Computed values

formula; space group; case; functional; single-crystal elastic constant C33 [GPa]; single-crystal elastic constant C44 [GPa]; νH; isotropic aggregate VP [km/s]; shear sound speed (polycrystalline) [km/s]; Debye temperature (elastic) [K]
YCuSi; No. 194; -; HSE06; 125.4; 69.26; 0.216; 5.923; 3.565; 442.6
Th₂ZrO₆; No. 164; -; PBEsol; 312.4; 122.1; 0.302; 6.106; 3.251; 457.8
La₂TaPt₄Si₃; No. 115; at the lattice parameters of Ca₂TaPt₄Si₃; PBEsol; 250.3; 77.71; 0.392; 4.493; 1.893; 244.5
LuAlB₂O₆; No. 148; -; PBEsol; 229.7; 81.71; 0.285; 7.403; 4.062; 636.9